DFT results

1. Ti5Ag4 in P4/nmm, (110) face: learned potential, on a structure that it relaxed and DFT didn't E_ads(Cl) from an ML potential on its own relaxed geometry without DFT relaxation -2.69 eV
2. Hf2Te in P4/nmm, (001) face, slab: large: learned potential, on a structure that it relaxed and DFT didn't E_ads(Cl) from an ML potential on its own relaxed geometry without DFT relaxation -0.72 eV